First-principles data

CH$_{3}$C(C)O adsorbed on the Cu(111) surface
functional: rev-vdW-DF2
d$_{min}$(C–Cu), adsorbate C to surface Cu: 1.92 angstrom
d$_{min}$(O–Cu), adsorbate O to surface Cu: 2.07 angstrom
largest C-C bond length inside the adsorbate: 1.50 angstrom
length of the C–H bond in the adsorbed state: 1.10 angstrom
length of the C–O bond in the adsorbed state: 1.28 angstrom